First-principles data

amorphous SiO2 with 4.1 OH per nm², etch step (*O)2SiF2 + HCl(g) + NH3(g) → (*O)SiClF2 + *OH + NH3(g) (HCl breaking the Si-O back bond, with NH3 as the proton's relay; once the site has reacted with 1 HF), at the Si that starts bonded to F at 1.57, F at 1.58, O at 1.60 and O at 1.61 Å, whose 1.61 Å bond breaks, 1.45 nm² cell
functional: HSE06-D3(BJ)//r2SCAN+rVV10
remark: r2SCAN+rVV10 missed its lab check on barriers; a higher saddle may lie on the way; a proton is already shared or passed in the adsorbed state; one patch of a glass that a learned potential made; one site of one small amorphous model; the saddle covers only a later part of the step; the surface is metastable, as it has a lower form
barrier height ΔE‡ above the adsorbed pre-reaction complex: 1.42 eV
overall E_a (max. rise from any state to a later one, incl. desorption): 1.99 eV

a single Pd adatom at a close-packed step of Ta(110)
functional: r2SCAN+rVV10
remark: this method missed its lab check on metal adatoms; the slab's magnetism may be an artefact
ΔE_ads at the bottom of the step, from the free atom (negative for exothermic adsorption): -5.844 eV

wurtzite AlN [P6₃mc, #186], Li–Y defect pair (LiAl–YAl), charge -1, spin 1/2, about Cs symmetry, nucleus: N with 3 Al at 1.82 to 1.84 Å and 1 Li at 1.95 Å, 3.08 Å from the atom with the most spin, mean of 2 alike
functional: DFT-HSE06
remark: the sign means little, as η is near 1
¹⁴N NQCC: -0.54 MHz
η_Q: 0.94

added oxygen atom in amorphous Ni₅₅W₄₅, in one cell, at the highest saddle of the easiest endless path, with nearby atoms W 1.99, W 2.00, W 2.03, Ni 2.28, W 2.39 Å away, without zero-point energy
functional: DFT-r2SCAN
remark: not checked against measurements; for H in metallic glasses such barriers are mostly above the measured ones; a learned potential made the glass
activation energy of permeability (per atom, from triplet-state O₂ gas): -0.47 eV
activation energy for diffusion: 1.88 eV

low-density a-InGaZnO₄ (ρ = 5.53 g/cm³), O atom (of a hydroxyl; neighbours In at 2.13 Å (which has 6 O), In at 2.13 Å (5 O); H at 0.972 Å; 0.97 Å from the defect) at interstitial H (charge +1; as a hydroxyl; nearest metals In at 2.6 Å, In at 2.7 Å, Zn at 2.8 Å, Zn at 3.0 Å and In at 3.1 Å), broadening of 1 eV, energy axis shifted so the ZnO peak matches experiment
functional: r2SCAN with half a core hole
remark: such values missed their lab check; a learned potential made the glass
rising-edge energy at 0.25 Mb in the O K-edge absorption spectrum: 533.73 eV
center of gravity of the O K-edge absorption from 528 to 548 eV: 539.72 eV
oxygen K-edge absorption peak energy (1st of 2 peaks): 535.9 eV
hν at the 2nd of 2 O K-edge absorption maxima: 538.5 eV

gas-phase dissociative ionization e⁻ + Pd(allyl)2 → Pd(allyl)⁺ + allyl + 2 e⁻
functional: CCSD(T)//ωB97X-D3(BJ)
remark: not checked against measurements
0 K thermochemical limit for the reaction: 9.50 eV

organosilicate glass (SiCOH) with CH2 as a quarter of its bridges (modelled as Si32C16O48H32), reaction Si-C + H2S → Si-SH + H-C of one molecule with one Si-C bond, at one 1.87 Å bond picked for a low transition state, with the attacked Si bonded to 2 O and 2 C, and the leaving C to 2 H and 2 Si at angles of 109°, 110° and 111° to the bond
functional: r2SCAN+rVV10
remark: not checked against measurements; the glass is a bond-switching model
reactant complex energy with respect to the isolated molecule and the empty glass: -0.60 eV

VSi₂ [P6₂22, #180], free-standing 1.9 nm thick (0001) film, 9-layer slab at 300 K, current in the [112̄0] direction
functional: RPBE on rescaled r2SCAN geometries
remark: not checked against measurements
width-normalized ballistic conductance: 7.92 G₀/nm
ballistic electrical conductance divided by cross-section area: 0.320 ×10¹⁵ S/m²
(G_bal/A)/(G_bal/A)_bulk: 0.767
ratio of electrical conductivity to that of the bulk for a common constant relaxation time: 0.708
majority-spin ballistic conductance fraction G_maj/(G_maj + G_min): 47 %

Hf [P6₃/mmc, #194], vacancy-mediated migration of Sn, occupying the Hf lattice site, associated with a missing Hf atom
functional: optB86b-vdW on r2SCAN geometries
remark: not checked against measurements
E_m in the (001) plane: 0.94 eV
upper bound on the migration barrier for three-dimensional diffusion: 1.01 eV
E_saddle,max (solute hops) − E_min (solute–vacancy pair): 0.80 eV
solute–vacancy binding energy (positive = attractive): 0.13 eV

β-Si₃N₄(0001) covered with NH₂ (6.0 nm⁻²) and NH (6.0 nm⁻²), gain peak (mostly the antisymmetric N-H stretch of weakly hydrogen-bonded NH2 bonded to Hf and Si) in the infrared difference spectrum (after less before, reacting groups only, field normal to the surface, 20 cm-1 line width) of the step N-H* + Hf(NMe2)4 → N-Hf(NMe2)3* + HNMe2, simulation cell of 1.5 nm²
functional: r2SCAN+rVV10
remark: such values missed their lab check in r2SCAN+rVV10; the product may have lower forms
harmonic vibrational wavenumber ν̃: 3524 1/cm

monolayer CuLaP₂S₆ in the CuInP₂S₆ structure, antipolar state, polarization alternating row by row of cells, polar form's lattice parameters
functional: r2SCAN+rVV10
remark: not checked against measurements
energy relative to the polar phase: -156.80 meV per 10-atom cell

monoclinic HfO₂, F–Ti defect pair (FO–TiHf), O site, CN = 3 (Hf), d_avg = 2.08 Å, M = 1 μB (q = 0), 2 μB (q = -1)
functional: DFT-HSE06
transition level ε(0/-1) measured from the VBM: 4.94 eV
transition level ε(0/-1) measured down from the CBM: 0.78 eV

CH₃CHCH₂(a) → CH₂CHCH₂(a) + H(a) on the Ir(100) facet
functional: harmonic transition-state theory on optB88-vdW//rev-vdW-DF2
remark: the same calculation in rev-vdW-DF2 missed its lab check on barriers
base-10 logarithm of the forward reaction rate constant in s⁻¹ at 200 °C: 9.2
base-10 logarithm of the forward reaction rate constant in s⁻¹ at 300 °C: 9.7
base-10 logarithm of the forward reaction rate constant in s⁻¹ at 400 °C: 10.1
base-10 logarithm of the per-site reverse rate constant in s⁻¹ at 300 °C and unit coverages: 5.1
log10 of the reactive sticking coefficient at 300 °C: 0.0

amorphous Ga-Zn oxide (Ga:Zn = 1:5), O atom (bonded to 1 Ga and 3 Zn at 1.93 to 2.16 Å), defect-free, quenched sample 6
functional: DFT-r2SCAN
remark: such values missed their lab check; a learned potential made the glass; the sign means little, as η is near 1
electric quadrupole coupling constant C_Q of the O-17 nucleus: 4.01 MHz
asymmetry parameter η of the electric field gradient tensor: 0.90

reactant complex of the gas-phase oxidative addition Rh(acac) + HF → RhH(acac)F, triplet; acac: acetylacetonate
functional: PBE0-D3(BJ)//ωB97X-D3(BJ)
remark: not checked against measurements; a ground state's spin is unsure
ΔH(298 K) relative to separated reactants: -45.1 kJ/mol

diamond cubic Si, B–Co defect pair (B(Si)–Coᵢ), charge 0, C3v symmetry, local vibrational mode: the highest of 2, mainly a stretch of Si-B
functional: DFT-r2SCAN
ω_harm: 652 1/cm
harmonic mode frequency ω (64-site supercell, Brillouin zone sampled at one point): 654 1/cm
harmonic vibrational frequency with the defect's ¹¹B replaced by ¹⁰B: 679 1/cm
harmonic wavenumber for ²⁸Si → ³⁰Si substitution at a site 2.09 Å from the B atom of the defect: 650 1/cm

Ta₂AlC [P6₃/mmc, #194], Nᵢ migration, along the fastest diffusion direction, in the (001) plane
functional: r2SCAN+rVV10 + harmonic transition-state theory on rescaled r2SCAN geometries and vibrations
remark: not checked against measurements; one saddle of the network is mostly a move of host atoms, with an assumed prefactor
base-10 logarithm of the diffusivity D (m²/s) at 100 °C: -43.5
base-10 logarithm of the diffusivity D (m²/s) at 400 °C: -26.7
base-10 logarithm of the diffusivity D (m²/s) at 800 °C: -18.9
diffusion activation energy Q (from the slope of the Arrhenius plot at 400 °C): 2.79 eV
log₁₀[D₀/(m² s⁻¹)] at 400 °C: -5.8

gaseous InCl2(NSi2H6), name: dichloro(disilylamido)indium
functional: binary-encounter-Bethe (BEB) theory on G0W0 levels//ωB97X-D3(BJ)
remark: not checked against measurements
100 eV total electron ionisation (EI) cross-section: 20.1 Å²
200 eV total electron ionisation (EI) cross-section: 15.7 Å²
500 eV total electron ionisation (EI) cross-section: 9.18 Å²
1000 eV total electron ionisation (EI) cross-section: 5.56 Å²

SiH3Cl adsorbed on Si-terminated TaSi2(10-12) precovered with 7.9 CH3 per nm², 1.53 nm² cell
functional: rev-vdW-DF2
remark: the surface itself rearranges; an adsorbed state may be short-lived; it may split as it lands; the layer has a lower arrangement that the search missed
smallest bond length between Si of the adsorbate and Ta of the surface: 2.54 Å
d_min(Si_ads-Si_surf): 2.74 Å
smallest bond length between H of the adsorbate and Ta of the surface: 1.84 Å
max. Si-H bond length (adsorbate): 1.81 Å
intra-adsorbate Si–Cl bond length: 2.14 Å

hexagonal La₂O₃ [P3̄m1, #164], F-on-O substitution (FO), O site, CN = 6 (La), d_avg = 2.73 Å, M = 0 μB (q = +1), 1 μB (q = 0)
functional: HSE06 + one-dimensional multiphonon theory
remark: from an extrapolated curve; other routes probably dominate; such values missed their lab check badly, and real capture can be far faster
electron capture cross-section σ_n at 300 K via direct multiphonon emission, defect charge q = +1 before capture: 5.5e-15 cm²
electron capture cross-section σ_n at 150 K via direct multiphonon emission, defect charge q = +1 before capture: 1.6e-15 cm²
electron capture cross-section σ_n at 450 K via direct multiphonon emission, defect charge q = +1 before capture: 9.5e-15 cm²
electron trapping coefficient at 300 K via direct multiphonon emission, trap charge state +1 prior to capture: 6.3e-08 cm³/s
local Arrhenius activation energy of the electron-capture cross-section σ_n at about 300 K, trap charge +1 before capture: 0.04 eV

Ga vacancy near the pseudomorphic Al₀.₅Ga₀.₅N/GaN(0001) interface, 1.0 Å into the Al0.5Ga0.5N from interface 2, the N face, (000-1), of GaN against Al0.5Ga0.5N, at a site bonded to 4 N, Fermi level at the VBM of GaN, against α-Ga
functional: HISS
remark: one site in one model; the defect moves or rebonds away from this site; a hybrid's energy for a metal is a doubtful reference; not checked against measurements
formation energy (q = +4): 5.16 eV
formation energy (q = +3): 5.53 eV
formation energy (q = +2): 6.78 eV

amorphous InGaZnO₄ capped with amorphous HfO₂, model's only O atom bonded to two Hf in the amorphous HfO2 in a stack
functional: PBEsol on HSE06 geometries
remark: atoms' shifts narrowly missed their lab check; one small model of the interface
initial-state O 1s core-level shift relative to the mean line inside amorphous HfO₂: -0.14 eV

hydrogen interstitial (H_i) in a-In-Ga-Zn-O with In:Ga:Zn = 1:2:1, E_F − E_CBM = 0, Δμ = 0 with respect to ½H₂
functional: HSE06 (relaxed in HSE06)
remark: a learned potential made the glass; the activation energy is too high, to judge by measurements
σ over samples of min E_f + E_m (long-range), charge +1: 0.15 eV

protolytic ligand substitution of IrCl₃(g) with (CH₃)₃CNH₂(g) that produces Ir((CH₃)₃CNH)Cl₂(g) and releases HCl(g)
functional: CCSD(T)//ωB97X-D3(BJ)
remark: the same calculation in ωB97M-V missed its lab check on transition metals' reaction enthalpies; strong spin-orbit coupling is left out
ΔH of reaction at 298 K: -80.2 kJ/mol

clean Si(001)-2x1 with its in-plane lattice constant changed by +3.0%, reaction In (adatom) + Si (top layer) → In (top layer) + Si (adatom) (an adatom's exchange into the top layer), surface supercell of 2.51 nm²
functional: r2SCAN+rVV10
remark: not checked against measurements; a bare dimer is flat rather than buckled in some state; its electronic state is in doubt; on this stretched face a flat dimer may be lower
ΔE_r to the product at the lowest-energy site found: 0.41 eV

Si₂H₆* → 2 SiH₃* step on the Co/Si-terminated CoSi(100) surface at a precoverage of 3.4 CO per nm², A = 1.17 nm²
functional: harmonic transition-state theory on rev-vdW-DF2
remark: this method missed its lab check on clean surfaces' barriers; it may split as it lands
base-10 logarithm of the forward reaction rate constant in s⁻¹ at 200 °C: 6.3
base-10 logarithm of the forward reaction rate constant in s⁻¹ at 300 °C: 7.3
base-10 logarithm of the forward reaction rate constant in s⁻¹ at 400 °C: 8.0

cubic Y₂O₃ [Ia3̄, #206], F–Hf defect pair (FO–HfY), charge -1, spin 1/2, on the Y site with 6 O at a mean 2.28 Å, about C1 symmetry, nucleus: Y with 6 O at 2.23 to 2.36 Å, 3.76 Å from the atom with the most spin
functional: PBEsol on HSE06 geometries
remark: hardly checked against measurements for such a metal; the orbital term is left out, and may be large; the isotropic part lacks core polarization
⁸⁹Y isotropic hyperfine coupling constant: -18.9 MHz
anisotropic ⁸⁹Y hyperfine parameter b (A∥ = a + 2b): -2.35 MHz

bcc Mo bicrystal containing interstitial N at an asymmetric Σ75 boundary, (3 4̄ 0)∥(2 1̄1 10), misoriented by 52.2°, 147 sites prescreened with a machine-learned potential, this one at rank 104 from the most stable, 0.67 solute atoms per square nanometre
functional: LAK + Landauer transport
remark: the same calculation in r2SCAN missed its lab check on pure metals' clean boundaries
solute-induced increase in specific grain boundary resistance: 0.079 fΩ m²
resistance–area product (RA): 1.08 fΩ m²
mean electron reflection probability for incidence from the (3 4̄ 0) grain: 55.4 %
mean electron reflection probability for incidence from the (2 1̄1 10) grain: 54.7 %
ballistic Landauer conductance per unit area: 0.5109 ×10¹⁵ S/m²

corundum (Al₂O₃), Y–Y defect pair (YAl–YAl), charge +1, spin 1/2, about C1 symmetry, nucleus: Al with 6 O at 1.82 to 2.01 Å, 2.01 Å from the atom with the most spin
functional: DD-PBE0 on HSE06 geometries
remark: the isotropic part lacks core polarization
isotropic ²⁷Al HFCC: -12.9 MHz
²⁷Al dipolar hyperfine coupling b (A_∥ = a_iso + 2b): 2.12 MHz

amorphous Al2O3 on amorphous InGaZnO4, O atom (bonded to 2 Al at 1.77 to 1.79 Å and 1 In at 2.01 Å; bonded to the added In; 0.7 Å into the amorphous Al2O3 from the interface) at In on Al's site (charge 0; 1.4 Å into the amorphous Al2O3 from the interface) in a stack
functional: PBEsol ΔSCF on HSE06 geometries
remark: atoms' shifts narrowly missed their lab check; one small model of the interface; includes a wider rearrangement of the stack; atoms move off their sites
O 1s core-level shift relative to the same atom in the defect-free structure: -0.17 eV
O 1s binding-energy shift excluding final-state screening, vs. the same atom with no defect: 0.13 eV
contribution of final-state screening to the oxygen 1s XPS shift compared with the same atom without the defect: -0.30 eV

zincblende ZnS(110) surface with one H₂S adsorbed per surface Zn atom and 1/3 of the molecules dissociated to SH + H, band of the Hf-Cl stretch of Cl bonded to Hf (mixed with the Zn-S stretch of SH bonded to Hf and Zn; one mode per cell) at the reacting site after the step S-H* + HfCl4 → S-HfCl3* + HCl, simulation cell of 1.2 nm²
functional: rev-vdW-DF2
remark: the product may have lower forms
harmonic vibrational wavenumber ν̃: 308 1/cm

the gas-phase dissociative electron attachment e⁻ + Co(acac)(C2H4) → Co(C2H4)⁻ + acac, acac: acetylacetonato
functional: ωB97M-V//ωB97X-D3(BJ)
remark: not checked against measurements; a ground state's spin is unsure; spin-contaminated
0 K thermochemical limit for the reaction: 4.30 eV